Calculated properties

Formula & Case & Functional & Remark & Result \\
\hline
Si(100)-(2×1), with one F on each dimer atom & one impact of a neutral 25 eV Kr atom, incident along the normal, on a line that passes 1.31 Å from Si 2.5 Å below the top and 0.63 Å from Si 3.9 Å below the top, slab at 0 K & r²SCAN molecular dynamics & one trajectory, not a mean & largest depth attained by Kr along the inward normal from the uppermost host atom (negative above it) 3.93 Å; minimum projectile–F separation during the impact 2.27 Å; minimum projectile–Si separation during the impact 2.02 Å; max. recoil energy (target Si atoms) 2.43 eV; max. recoil energy (target F atoms) 0.84 eV \\
Si0.5Ge0.5(100)-(2×1), with one Cl on each dimer atom & one impact of a neutral 25 eV Kr atom, incident along the normal, aimed at a point 0.1 Å from the highest Si atom, on a line that passes 0.64 Å from Cl 1.9 Å above the top and 0.10 Å from Si at the top, slab at 0 K & r²SCAN molecular dynamics & one trajectory, not a mean & largest depth attained by Kr along the inward normal from the uppermost host atom (negative above it) -0.58 Å; minimum projectile–Cl separation during the impact 1.90 Å; minimum projectile–Ge separation during the impact 2.42 Å; minimum projectile–Si separation during the impact 2.50 Å; max. recoil energy (target Si atoms) 2.71 eV; max. recoil energy (target Ge atoms) 1.86 eV \\